Q: What does PBE give for Hf3 Sc1 (space group P63/mmc) (-1.6% uniaxial strain along [0001])?
A: The N(E) within ~0.2 eV of E_F is 0.716 states/eV per atom, the strain energy is 2.929 meV/atom and the σ (uniaxial, tension positive) is -2.578 GPa.

Task: estimate the LDA result for Bi2Te3-type In2Te3 (space group R-3m) (on the lattice of Sb2Te3).
Answer: N(E) within ~0.2 eV of E_F 0.470 states/eV per atom

Q: What does r²SCAN give for ordered CdSe0.5Te0.5 (space group P4/mmm)?
A: The N(E) within ~0.2 eV of E_F is 0.278 states/eV per atom and the Fermi-surface average of v_F is 4.106 10⁵ m/s.

Q: What does PBEsol give for AgInSe2 (space group P4/nmm) (-3% biaxial strain in the (001) plane)?
A: The N(E) within ~0.2 eV of E_F is 0.221 states/eV per atom and the mean in-plane stress σ_∥ (positive = tensile) is -0.726 GPa.

Task: estimate the r²SCAN result for fcc Ca (space group Fm-3m) (remark: doubtful: the average over energy may be far from the value at the Fermi level itself, and can even change the other way).
Answer: N(E) within ~0.2 eV of E_F 1.197 states/eV per atom

Task: estimate the SCAN result for B1 P2 Sc1 (space group C2/m) (on the lattice of AlBP2).
Answer: N(E) within ~0.2 eV of E_F 0.296 states/eV per atom

Q: What does optB86b-vdW give for TiTaCu2 (space group Pmm2)?
A: The N(E) within ~0.2 eV of E_F is 0.671 states/eV per atom and the Fermi-surface average of v_F is 3.752 10⁵ m/s.

Task: estimate the LDA result for Al2 Cu1 (space group P-3m1) (+2% biaxial strain in the (0001) plane).
Answer: N(E) within ~0.2 eV of E_F 0.230 states/eV per atom and mean in-plane stress σ_∥ (positive = tensile) 3.254 GPa

Task: estimate the WC result for Ge4 La1 V1 (space group F222).
Answer: N(E) within ~0.2 eV of E_F 0.663 states/eV per atom, spin polarization near E_F -13.36 % and maximum site-projected spin moment 0.793 μB

Task: estimate the PBEsol result for Ni1 Pt2 (space group Fm-3m).
Answer: N(E) within ~0.2 eV of E_F 1.365 states/eV per atom, Fermi-surface average of v_F 2.174 10⁵ m/s, spin polarization near E_F -31.68 %, maximum site-projected spin moment 0.818 μB, ħω_p (directional average) 4.246 eV and directionally averaged resistivity–mean free path product 8.169 10⁻¹⁶ Ω m²

Task: estimate the PBE result for TiCrN2 (space group P-6m2).
Answer: N(E) within ~0.2 eV of E_F 0.489 states/eV per atom and Fermi-surface average of v_F 2.370 10⁵ m/s

Q: What does r²SCAN give for Mo1 Nb3 Ru5 Ti1 (space group Pm)?
A: The N(E) within ~0.2 eV of E_F is 0.596 states/eV per atom.